At the r²SCAN+rVV10 level, the reaction [C4H9S]* + MoCl5 → Cl* + [C4H9S]MoCl4 at a full inhibitor layer of butanethiol (bound by BuSH → C4H9S* + ½ H2; 6.1 per nm²), less one molecule per cell, on clean Cu(111) (A = 1.48 nm² per cell) shows a Mo–S distance between the reacting atoms in the transition state of 3.29 Å, a Mo–Cl distance between the reacting atoms in the transition state of 2.42 Å and a Cl–Cu distance between the reacting atoms in the transition state of 2.30 Å.
At the r²SCAN+rVV10 level, the reaction [C4H9S]* + MoCl5 → Cl* + [C4H9S]MoCl4 at a full inhibitor layer of butanethiol (bound by BuSH → C4H9S* + H*; 0.8 per nm²) on clean amorphous HfO2 (A = 1.19 nm² per cell) (remark: one patch of a glass that a learned potential made) shows a Mo–S distance between the reacting atoms in the transition state of 2.35 Å, a Cl–Hf distance between the reacting atoms in the transition state of 3.44 Å, a Mo–Cl distance between the reacting atoms in the transition state of 2.39 Å and a S–Hf distance between the reacting atoms in the transition state of 3.43 Å.